a mean-field microkinetic model on r2SCAN+rVV10//rev-vdW-DF2 (worse than guessing on published processes) gives three-reactant thermal ALD of copper on the Cu(111) facet, with a [CuI]3 dose, then an O₂ dose, then a H₂ dose (doses: 10 Pa for 2 s then 100 Pa for 10 s then 100 Pa for 10 s, with 5 s purges) (remark: this model missed its lab check; growth may be false or begin too cold, as the functionals may put it too far downhill; saturation is unsure, as dense layers rebuild the surface; no growth of Cu) a net Cu growth per cycle (100 °C) of 0.00 atoms/nm².